## monoclinic magnesium molybdenum nitride (Mg2MoN3) (C2/c, #15)
PET-OMat-S (machine-learned potential) results
average volume per atom: 12.0 Å³/atom

## tetragonal intermetallic TiPt2Al5 (I4/mmm, #139)
HSE12 results
DOS within ~0.2 eV of E_F: 0.243 states/eV per atom

## cinnabar (HgS), +0.75% biaxial strain in the (11-20) plane
HSE06+D3 results
strain energy E_s: 0.208 meV/atom
⟨σ_∥⟩ (tension positive): 0.249 GPa

## LuNiGa5 (P4/mmm)
optB86b-vdW results
E_f: -0.45 eV atom⁻¹

## monoclinic palladium silicide (Pd3Si4) (C2/m, #12), +2% biaxial strain in the (100) plane
GGA-PBEsol results
remark: doubtful: the average over energy may be far from the value at the Fermi level itself, and can even change the other way
DOS within ~0.2 eV of E_F: 0.340 states/eV per atom

## rhombohedral barium gallium hafnium oxide (BaGa2HfO6) (R-3, #148)
DFT-LDA results
average volume per atom: 14.7 Å³/atom

## MnAl2 (P4/mmm), on the lattice of MnGa2
r²SCAN+SOC results
magnetic moment: 0.62 μ_B/atom

## tetragonal intermetallic YAu2Sn2 (P4/nmm, #129)
HSE results
calculated band-gap energy: 0.00 eV

## orthorhombic Ag2CdCs2MgS4 (C222, #21), on the lattice of Cs2MgZnAg2S4
r²SCAN results
median optical excitation energy: 6.287 eV

## MgTe (R3m)
HSE results
elastic stiffness constant C33: 60.93 GPa
elastic stiffness constant C44: 11.59 GPa
ν_VRH: 0.340
polycrystalline P-wave velocity: 3.827 km s⁻¹
v_t (polycrystal): 1.883 km s⁻¹
elastic Debye temperature θ_D: 194.8 K

## Nb, -1.6% biaxial strain in the (110) plane
HISS+SOC results
DOS within ~0.2 eV of E_F: 1.203 states/eV per atom
mean carrier speed at the Fermi energy: 6.754 10⁵ m/s
strain energy E_s: 5.932 meV/atom
⟨σ_∥⟩ (tension positive): -3.192 GPa

## monoclinic intermetallic Ca4Ni4Al (C2/m, #12), -0.75% biaxial strain in the (010) plane
r²SCAN+rVV10 results
DOS within ~0.2 eV of E_F: 0.482 states/eV per atom
strain energy E_s: 0.765 meV/atom
⟨σ_∥⟩ (tension positive): -0.840 GPa

## rhombohedral lutetium copper oxide (LuCuO2) (R-3m, #166)
r²SCAN results
calculated band-gap energy: 2.71 eV

## triclinic Br2I2Li2Zn (P1, #1), +2% uniaxial strain along [010]
HSE results
d_max from Br to its first coordination shell: 2.548 Å
strain averaged over the two transverse directions: -0.747 %

## Pb5Sn2Se7 (Immm), Immm order with 43% unlike pairs
PET-OMAD-S (machine-learned potential) results
average volume per atom: 27.8 Å³/atom

## ZnAl4As4S (R3m), -1.2% biaxial strain in the (0001) plane
TASK results
calculated minimum direct energy gap: 2.781 eV

## monoclinic CdPb2SSnTe3 (Pm, #6)
HSE results
calculated minimum direct energy gap: 0.849 eV

## C11b AlCr2 (I4/mmm, #139)
GW (G0W0@PBEsol) results
DOS within ~0.2 eV of E_F: 0.843 states/eV per atom
mean carrier speed at the Fermi energy: 2.699 10⁵ m/s

## monoclinic cesium copper silver arsenide (Cs4CuAgAs2) (C2/m, #12)
PET-OMAD-S (machine-learned potential) results
average volume per atom: 34.1 Å³/atom

## cubic intermetallic BaSrAgBi (F-43m, #216), +2% biaxial strain in the (111) plane
GGA-PBEsol results
remark: doubtful: the gap is so narrow that the bands may be crossed or inverted
calculated minimum direct energy gap: 0.390 eV

## C18H4Cl4Sb4S4 (P-1)
TASK results
remark: doubtful: the cells may differ in a second way, such as a distortion that only some of them made, so their differences needn't come from the stated change
calculated band-gap energy: 1.06 eV

## rhombohedral indium aluminum oxide (In3AlO6) (R3, #146), at 9 GPa
GGA-PBEsol results
CBM effective mass: 0.22 m₀

## rhombohedral titanium platinum sulfide (Ti3PtS8) (R-3m, #166), +4.5% biaxial strain in the (0001) plane
GW (G0W0@HSE06) results
calculated minimum direct energy gap: 1.370 eV

## Al4ZrTi2O12 (R-3), +3% uniaxial strain along [11-20], other dimensions held
r²SCAN results
remark: doubtful
CBM effective mass: 2.72 m₀

## tetragonal intermetallic Ni8Mg (I4/mmm, #139)
r²SCAN results
E_f: 0.00 eV atom⁻¹

## hexagonal intermetallic Ir2PbGa2 (P63/mmc, #194)
r²SCAN results
DOS within ~0.2 eV of E_F: 0.365 states/eV per atom
polycrystalline shear modulus in the Voigt-Reuss-Hill approximation: 37.49 GPa
VRH-averaged elastic modulus E: 102.7 GPa
elastic stiffness constant C11: 154.4 GPa
elastic stiffness constant C12: 110.2 GPa
elastic stiffness constant C13: 115.6 GPa

## tetragonal Co2GaIr2MgTi2 (P-4m2, #115)
PET-OMat-S (machine-learned potential) results
polycrystalline shear modulus in the Voigt-Reuss-Hill approximation: 66.78 GPa
VRH-averaged elastic modulus E: 178.3 GPa
elastic stiffness constant C11: 291.3 GPa
elastic stiffness constant C12: 92.94 GPa
elastic stiffness constant C13: 156.8 GPa
elastic stiffness constant C33: 226.7 GPa

## cubic intermetallic ZrTiIr6 (Fm-3m, #225), +1.6% uniaxial strain along [001]
GGA-PBEsol results
DOS within ~0.2 eV of E_F: 0.721 states/eV per atom
strain energy E_s: 3.173 meV/atom
σ (uniaxial, tension positive): 4.559 GPa

## Y3Ru2Al (P4/mmm)
HSE results
elastic stiffness constant C33: 128.0 GPa
elastic stiffness constant C44: 51.66 GPa
ν_VRH: 0.270
polycrystalline P-wave velocity: 4.949 km s⁻¹
v_t (polycrystal): 2.779 km s⁻¹
elastic Debye temperature θ_D: 334.5 K

## rhombohedral lithium strontium arsenide (Li4SrAs2) (R-3m, #166)
LAK results
E_f: -0.91 eV atom⁻¹

## hexagonal barium rhodium oxide (BaRhO3) (P63/mmc, #194)
GGA-PBEsol results
E_f: -1.79 eV atom⁻¹

## triclinic intermetallic MnWCr10 (P-1, #2)
GGA-PBEsol results
E_f: 0.04 eV atom⁻¹